Computed values

- Sc2TiRh5B2 [P4/mbm, no. 127], substitutional Ta impurity at the Sc site, substitution level 1/8: r2SCAN substitution energy 1.90 eV
- BaIn4Ge2 [P42/mnm], Sn substituting for Ge, 1 in 8: r2SCAN substitution energy -0.15 eV
- B2 MnPd [Pm-3m, no. 221], substitutional Li impurity at the Pd site, substitution level 1/16: PBEsol substitution energy 0.93 eV
- MgSn3Zn4O8 [Pm, no. 6], substitutional S impurity at the O site (site 8 of 8), substitution level 1/16: r²SCAN+D3(BJ) substitution energy 3.06 eV
- Hf2ZrNbS8 [P3m1], Br substituting for S (site 1 of 8), 1 in 32: r²SCAN+D3(BJ) substitution energy 0.42 eV
- BaWO4 (barium tungstate) [C2/c, no. 15], substitutional Mo impurity at the W site, substitution level 1/4: LDA (remark: doubtful: it includes the strain energy of another functional's geometry) substitution energy 0.74 eV
- Nb5Te4 [I4/m, no. 87], substitutional Sn impurity at the Nb site (12-fold site), substitution level 1/15: PET-OMAD-S (machine-learned potential) substitution energy 1.22 eV
- MoCoGa [F-43m, no. 216], substitutional W impurity at the Mo site, substitution level 1/8: BLYP (remark: doubtful: it includes the strain energy of another functional's geometry) substitution energy 0.20 eV
- hexagonal tungsten disilicide, substitutional Fe impurity at the W site, substitution level 1/9: LDA (remark: doubtful: it includes the strain energy of another functional's geometry) substitution energy 0.87 eV
- AlB3P2As2 [P3m1, no. 156], substitutional Se impurity at the P site (site 1 of 2), substitution level 1/8: r2SCAN substitution energy 1.77 eV
- InGa2TeSe2 [P3m1, no. 156], substitutional Bi impurity at the Te site (site 2 of 2), substitution level 1/8: PBEsol+D3(BJ) (remark: doubtful: it includes the strain energy of another functional's geometry) substitution energy 1.31 eV
- SrAgO2 [P4/mmm, no. 123], substitutional Cu impurity at the Ag site, substitution level 1/8: HSE06 (remark: doubtful: the cell isn't fully relaxed) substitution energy -1.36 eV